r2SCAN run on C40 VSi2 in No. 180, NSP calculation finished: enthalpy of formation = -0.5 eV per atom; vs lab value: VSi2 (P6222): formation enthalpy -122 kJ/mol (298 K, Knudsen effusion mass spectrometry)
r2SCAN+rVV10 run on Ta2Ni7Se in No. 129 finished: enthalpy of formation = -0.3 eV per atom
r2SCAN run on MgZn12Sc11O12 in No. 2, NSP calculation finished: enthalpy of formation = -2.2 eV per atom
r2SCAN run on Ti4O3N2 in No. 71 finished: enthalpy of formation = -2.6 eV per atom